[binary-encounter-Bethe (BEB) theory on Hartree-Fock orbitals with an ωB97M-V threshold] gaseous Ru(OH), name: hydroxoruthenium (remark: not checked against measurements; Hartree-Fock's electronic state may differ from DFT's): total electron-impact ionization cross section at 8 eV = 0.0290 Å², total electron-impact ionization cross section at 10 eV = 0.395 Å², total electron-impact ionization cross section at 12 eV = 1.02 Å², total electron-impact ionization cross section at 15 eV = 2.21 Å², total electron-impact ionization cross section at 20 eV = 4.01 Å², total electron-impact ionization cross section at 30 eV = 6.24 Å²
[binary-encounter-Bethe (BEB) theory on Hartree-Fock orbitals with an ωB97M-V threshold] gaseous Cu(NH3), name: amminecopper (remark: not checked against measurements; Hartree-Fock's electronic state may differ from DFT's): total electron-impact ionization cross section at 8 eV = 1.01 Å², total electron-impact ionization cross section at 10 eV = 1.72 Å², total electron-impact ionization cross section at 12 eV = 2.23 Å², total electron-impact ionization cross section at 15 eV = 2.99 Å², total electron-impact ionization cross section at 20 eV = 4.04 Å², total electron-impact ionization cross section at 30 eV = 5.53 Å²